First-principles data

At the r²SCAN + T-matrix and Boltzmann transport level, iridium at a substitutional site in diamond-cubic germanium (Fd-3m, no. 227) (uncharged, spin moment 1 μB per defect, 1e20 defects per cm³, 300 K, single-mode relaxation time approximation) (remark: this method missed its lab check; leaves out scattering by the defect's spin or reorientation) shows a 50% accumulation frequency of the lattice thermal conductivity of 1.0 THz and a phonon mean free path (MFP) at which cumulative κ reaches 50% of the total of 490 nm. According to HSE06 on r²SCAN geometries, selenium on the arsenic sublattice at the As-core 30° Shockley partial dislocation in cubic gallium(III) arsenide (GaAs) (F-43m, no. 216) (Burgers vector 1/6⟨112⟩, line along ⟨110⟩, glide plane (111), core structure: glide set, with its core atoms paired along the line, one defect per 16.0 Å of line) (remark: not checked against measurements; includes the potential of a charged line, which depends on the cell) has a (+1/-1) transition level above the bulk valence band maximum for the defect at the dislocation core of 0.37 eV. At the r²SCAN+rVV10 level, an antiparallel bilayer of MgCl2 on ZrS2 with its upper layer shifted 5/6 of the cell's long diagonal from AbC CbA stacking (sites lettered from the bottom, anions in capitals, strained to a common lattice, AbC AcB is at 1/3) (remark: not checked against measurements) shows an energy measured from that of the AbC AcB stacking sequence of 37.05 meV per unit cell, an interlayer distance between facing atomic planes of 3.435 Å and a dipole potential step (upper vacuum relative to lower vacuum) of 87.7 mV. At the r²SCAN+rVV10 level, a surface Ru atom (bonded to 9 Ru, and to N of the adsorbate; 1.2 Å below the adsorbate-free surface's top heavy atom) beside intact adsorbed (3-aminopropyl)triethoxysilane on Ru(0001)-p(2×2)-O (θ = 1/4, hcp sites) (coverage 0.57 × 10¹⁴ cm⁻²) shows a length of the shortest ruthenium–ruthenium bond of 2.60 Å, a maximum Ru–Ru bond length of 2.72 Å and a substrate–adsorbate bond distance d(Ru–N) of 2.25 Å. According to HSE06 hybrid DFT, N on O's site next to Sr on Hf's site in monoclinic HfO2 (P21/c) (charge +2, spin 1/2, on the O site with 3 Hf at a mean 2.08 Å, about C1 symmetry, nucleus: Hf with 7 O at 2.05 to 2.25 Å and 1 N at 2.91 Å, 2.91 Å from the atom with the most spin) (remark: the isotropic part lacks core polarization) has an isotropic hyperfine coupling constant of ¹⁷⁷Hf of 20.4 MHz and a ¹⁷⁷Hf anisotropic hyperfine parameter b (A∥ = a + 2b) of 1.53 MHz. At the r2SCAN meta-GGA level, an O atom (bonded to 3 In and 1 Ga; to 2 In and 1 Ga without the defect; 2.65 Å from the defect) at two interstitial H from a split H2 (charge 0; as one H on metal and a hydroxyl; the metals nearest to either H are In at 1.9 Å, In at 2.0 Å, In at 2.5 Å, In at 2.6 Å and In at 2.7 Å) in amorphous mixed oxide of indium, gallium and zinc in the atomic proportions 10:1:1 (remark: such values missed their lab check; a learned potential made the glass) shows a ¹⁷O quadrupole coupling constant (C_Q) of 2.98 MHz and a η (EFG) of 0.86. At the rev-vdW-DF2//r²SCAN+rVV10 level, the reaction InMe3 → InMe2* + Me* (dissociative adsorption) on bare Cu2O(111) (1.24 nm² cell) (remark: r2SCAN+rVV10 missed its lab check on barriers; a lower path may exist; a more strongly bound state lies off this path; the gas binds more strongly elsewhere, from where a barrier would be higher; the reference surface relaxed to a lower form; the surface rearranged as it relaxed) shows a reaction barrier with respect to the adsorbed initial state of 0.35 eV. According to r²SCAN+rVV10, a 6-atom Zn cluster on bare MgO(100) (lowest heaped or upright form) has a minimum intra-cluster Zn-Zn bond length of 2.46 Å, a nearest-neighbour distance to surface O of 2.15 Å, a Σq_Bader over the cluster atoms of -0.19 e, a sum of the Hirshfeld spin moments of the cluster atoms of 0.0 Bohr magnetons and a cluster–support adhesion energy, E_adh (gas-phase cluster fixed in the adsorbed geometry as reference, positive for binding) of 1.80 eV. According to ωB97X-D3(BJ), the homogeneous gas reaction in which GaH(C2H5)2 and AlH3 swap ligands to yield GaH2(C2H5) and AlH2(C2H5) has a d(Ga-C) for the reacting bond of reactant 1 of 1.97 Å, a BO_Mayer(Ga–C) of the reacting bond in reactant 1 of 1.01, a Hirshfeld atomic charge on gallium in reactant 1 of 0.46 e, a separation between the Al and H atoms of the second reactant's reacting bond of 1.59 Å, a Mayer bond order of the second reactant's reacting aluminum–hydrogen bond of 0.95 and a Hirshfeld charge of the aluminum atom in the second reactant of 0.49 e. At the r²SCAN molecular dynamics level, a struck Ga lattice atom in cubic gallium(III) antimonide (GaSb) (F-43m, no. 216) (PKA bonded to 4 Sb, 144-atom supercell, T = 0 K, recoil about 3° off [100] and 53° from the direction to a bonded neighbor, impact parameter 2.0 Å with the Sb atom 4.7 Å ahead) shows a peak displacement of the struck atom (6.91 eV recoil) of 3.09 Å, a peak displacement of the struck atom (8.29 eV recoil) of 3.54 Å, a peak displacement of the struck atom (9.95 eV recoil) of 3.93 Å, a peak displacement of the struck atom (11.9 eV recoil) of 4.28 Å, a peak displacement of the struck atom (13.1 eV recoil) of 5.19 Å and a peak displacement of the struck atom (14.3 eV recoil) of 6.49 Å. At the rev-vdW-DF2//r²SCAN+rVV10 level, the reaction SiH4(g) + H* → SiH3* + H2(g) (exchange with a surface group; the molecule's Si atom gives one of its own H atoms to the leaving group, and takes the surface's) at a surface Sn atom next to Ge on Ge(001)-2x1:H (2.56 nm² slab cell) (remark: not checked against measurements; a lower path may exist) shows an energy barrier measured from the adsorbed state of 2.28 eV, a ΔE‡ measured from the infinitely separated reactants of 2.08 eV, a reverse reaction barrier relative to the adsorbed product state of 2.50 eV and a ΔE‡_overall, largest rise from any state to a subsequent one, desorption step included of 2.28 eV. At the r²SCAN ΔSCF on r²SCAN+rVV10 geometries level, a surface Si atom (bonded to 3 Ge, and to F of the adsorbate; 2.7 Å below the adsorbate-free surface's top heavy atom) beside reacted ClF3 (split into Cl (on Si) and 3 × F (on Si)) on Si0.5Ge0.5(100), with OH on each dimer's Si and H on its Ge, on alternate sides of the row (coverage 0.82 per nm²) (remark: one random arrangement of the alloy; other products may be lower) shows a Si 2p3/2 core ionization energy (relative to the vacuum level of the surface with no adsorbate, calibrated using one experimental peak) of 104.72 eV, a XPS chemical shift of Si 2p3/2 from the substrate component of 1.09 eV, an initial-state component of the Si 2p3/2 binding energy shift with respect to the substrate line of 0.78 eV and a final-state (screening) contribution to the Si 2p3/2 binding energy shift from the substrate line of 0.31 eV. At the RPBE//r²SCAN+rVV10 level, the ligand transfer O* + NbCl5 → O-NbCl4* + Cl*, which hands Cl to a top Ga atom (originally bonded to 3 O) on β-Ga2O3 (010), clean surface (lateral cell area of 1.37 nm²) (remark: not checked against measurements; the surface is metastable, as it has a lower form) shows an E_ads before reaction (negative = bound) of -1.39 eV. According to r²SCAN ΔSCF on r²SCAN+rVV10 geometries, a Cl atom (bonded to 2 Zn of the surface) of reacted TaCl5 (split into Cl4Ta (on O and Zn) and Cl (on Zn)) on (0001)-oriented wurtzite-phase ZnO, surface-hydroxylated to 5.6 bridging OH groups/nm² (coverage 0.92 × 10¹⁴ cm⁻²) (remark: not checked against measurements; the slab has an unscreened polarization field; other products may be lower) has a Cl 2p3/2 core-level shift vs. the mean of the 5 Cl atoms bonded to Ta in gas-phase TaCl5 of -4.50 eV, an initial-state contribution to the Cl 2p3/2 core-level shift relative to Cl bonded to Ta in gaseous TaCl5, a mean over 5 such atoms of -3.28 eV and a final-state (screening) contribution to the Cl 2p3/2 binding-energy shift relative to Cl bonded to Ta in gaseous TaCl5, averaged over 5 such atoms of -1.22 eV. At the r2SCAN meta-GGA level, Ge on La's site next to Ge on La's site in hexagonal La2O3 (P-3m1) (in its lowest form at each charge) (remark: not checked against measurements) shows a V_rel (q = -2, EF = VBM) of 9.7 Å³, a relaxation volume in charge state -2 with the Fermi level at the conduction band minimum of 9.1 Å³, a biaxial strain coefficient of the formation energy ((001) plane, tensile strain positive) in charge state -2, Fermi energy at the valence-band maximum of -88 meV/%, a dE_f/dε for uniaxial stress ∥ [100] (ε > 0 in tension, q = -2, EF = E_VBM, min. over orientations) of -71 meV/% and a formation energy change per unit tensile strain under [100] uniaxial stress, highest value over orientations, q = -2, EF at the valence band maximum of 34 meV/%. According to PBEsol at r²SCAN's lattice, aluminum incorporated on the zinc sublattice paired with a vacancy on the zinc sublattice in zincblende zinc(II) sulfide (F-43m, no. 216) (defect charge -1, Cs point symmetry) (remark: the defect has a further local mode, which wasn't calculated) has a mean Al–S distance over 4 neighbors of the defect Al atom in a 64-site cell with one k-point of 2.287 Å. At the DFT (PBEsol) level, the band of the C-H stretch of CH2 bonded to C and N (mixed with the antisymmetric C-H stretch of CH2 bonded to two C; the highest in wavenumber of 3 such; one mode per cell) at the reacting site after the step O-H* + SiMe3(NC4H8) → O-SiMe2(NC4H8)* + CH4 on Q³ α-cristobalite SiO2(101) surface (4.9 SiOH nm⁻²) (lateral cell size 1.6 nm²) (remark: such values missed their lab check in r2SCAN+rVV10; the product may have lower forms) shows a ν̃_harm of 3032 1/cm. According to HSE06 on r²SCAN geometries, an O atom (neighbours Ga at 1.92 Å (which has 4 O), Ga at 1.95 Å (4 O), Ga at 2.03 Å (5 O), In at 2.59 Å (6 O); 3.77 Å from the defect) at interstitial H (charge -1; as H on metal; nearest metals Ga at 1.5 Å, In at 2.7 Å, Ga at 2.8 Å, Ga at 3.5 Å and Ga at 3.6 Å) in amorphous InGaO_x (In/Ga = 1/2) (remark: such values missed their lab check; a learned potential made the glass; usually not the lowest form at this charge; includes a lasting rearrangement of the glass) has a ¹⁷O quadrupole coupling constant (C_Q) of 4.06 MHz and a η (EFG) of 0.57. According to HSE06 on r²SCAN+rVV10 geometries, polar orthorhombic (Pca21) Hf0.75Zr0.25O2 with Ga on 6.25% of the cation sites and compensating vacancies on 1.56% of the O sites (stress-free, one quasi-random Hf23Zr7Ga2O63 cell, uniform polarization reversal with oxygen crossing the cation planes, through Pbcm) (remark: not checked against measurements) has a ferroelectric switching energy barrier of 176.4 meV per formula unit. According to HSE06 on r²SCAN geometries, an H atom (of a hydroxyl; nearest O at 0.988 and 1.70 Å; its O has Ga at 1.90 Å (which has 3 O), Zn at 1.95 Å (4 O)) at interstitial H (charge -1; as a hydroxyl; nearest metals Ga at 2.3 Å, Zn at 2.5 Å, Ga at 2.7 Å, Zn at 2.8 Å and Ga at 2.9 Å) in amorphous GaZnO_x (Ga/Zn = 2/1) (remark: such values missed their lab check, which had only other elements; a learned potential made the glass; metals trap two of the electrons) has a ²H C_Q of 0.220 MHz and a η (EFG) of 0.09. At the PBE0-D3(BJ)/SMD//B3LYP-D4 level, the aqueous cleavage of the In-O bond of In(OH)2(H2O)-OGa(OH)2(H2O) (a cluster model of an oxide of In, Ga, Zn or Sn, such as IGZO or ITO) by F⁻ (with 3 extra explicit water molecules and 1 M etchant, route where the new group first attaches to the metal) (remark: this method missed its lab check; the change with temperature is unreliable; the metal has fewer neighbors than in many solids, so may react far more easily than its film; the metal may hold too few waters; ωB97M-V's barriers on metals are below measured ones; forms with a further bridge, which can be much lower, were left out) shows a log10(k_Eyring/s⁻¹) per bond at 80 °C with 1 mol/L etchant of 8.8. At the rev-vdW-DF2 level, the band of the C-H stretch of CH3 bonded to In and Mo (the higher in wavenumber of 2 such; one mode per cell) at the reacting site after the step InMe3 → InMe2* + Me* on bare Mo(110) surface (lateral cell size 1.1 nm²) (remark: the product may have lower forms) shows a bond length averaged over the stretching bonds of 1.102 Å. At the r²SCAN ΔSCF level, a Ga atom (with a share of the trapped electrons; neighbours O at 1.86, 1.88 and 1.90 Å; nearest metal Ga at 2.43 Å; 1.55 Å from the defect) at an O vacancy holding one H (charge -1; as H on metal; the missing O was bonded to 3 Ga; nearest metals Ga at 1.5 Å, Ga at 1.5 Å, Ga at 1.8 Å, Ga at 3.3 Å and Ga at 3.5 Å) in amorphous GaZnO_x (Ga/Zn = 5/1) (remark: not checked against measurements; a learned potential made the glass; metals trap two of the electrons; without the cell's charged background, about 0.2 eV higher per unit of positive charge) shows a Ga 2p core-level binding energy shift relative to the Ga average in the defect-free film of -0.31 eV. At the HSE06 hybrid DFT level, cadmium incorporated on the germanium sublattice in rutile germanium oxide (P4_2/mnm, no. 136) (most stable geometry for each charge state) (remark: not checked against measurements) shows a lowest diagonal component of the elastic dipole tensor in its principal axes, for charge state -2 and a Fermi level at the valence band edge (positive if it swells the crystal) of 16.5 eV, a middle eigenvalue of the elastic dipole tensor, charge state -2, EF at the valence band maximum (positive for lattice expansion) of 30.5 eV and a most positive principal value of the elastic dipole tensor for charge state -2, Fermi level pinned at the VBM (positive for an expansive defect) of 31.2 eV.